DFT results

## Ti5Mo9P7 (P-6, No. 174)
PBEsol results
average volume per atom: 14.4 Å³/atom

## lithium tetrachloroaluminate (I-4, No. 82)
r2SCAN+rVV10 results
density ρ: 1.95 g/cc
energy above the convex hull of competing phases: 5 meV per atom